Calculated properties

Task: estimate the PET-OMat-S (machine-learned potential) result for the L12 Al3Zr (111) surface (d_slab = 7.1 Å).
Answer: surface energy σ 1.15 J/m²

Task: estimate the HSE06 hybrid DFT result for the CaGe2PtSi (100) surface (I4mm) (d_slab = 8.7 Å).
Answer: theoretical VBM–CBM gap 0.00 eV

Q: What does HSE06 hybrid DFT give for a thin film exposing the (001) face of In5Ir2 (roughly 11 Å in thickness, outermost In sites occupied by Ga)?
A: The average DOS within approximately ±0.2 eV of the Fermi level is 0.312 states/eV per atom.

Q: What does PET-OMat-S (machine-learned potential) give for the C2MgSSc4 (11-20) surface (P-6m2) (d_slab = 6.7 Å)?
A: The surface energy σ is 1.24 J/m².

Q: What does DFT (PBEsol) give for the IS2SbSr (110) surface (P21/m) (d_slab = 8.4 Å)?
A: The E_vac − E_CBM is 3.94 eV.

Task: estimate the WC result for Cs2TaBr6 (P-3m1).
Answer: c33 20.63 GPa, c44 3.61 GPa, Hill-averaged Poisson ratio 0.279, longitudinal wave velocity of the polycrystalline aggregate 2.088 km/s, polycrystalline transverse sound velocity 1.157 km/s and Debye characteristic temperature from elastic data 119.9 K

Task: estimate the DFT (PBEsol) result for the In3La3RhSn2 (10-10) surface (P-62m) (d_slab = 13.3 Å).
Answer: work function 3.21 eV

Q: What does DFT (PBEsol) give for Cr2MnV (I4/mmm)?
A: The average DOS within approximately ±0.2 eV of the Fermi level is 0.681 states/eV per atom, the G_VRH is 123.3 GPa, the isotropic Young's modulus in the Voigt–Reuss–Hill (VRH) scheme is 321.1 GPa, the c11 is 426.6 GPa, the c12 is 236.3 GPa and the c13 is 149.9 GPa.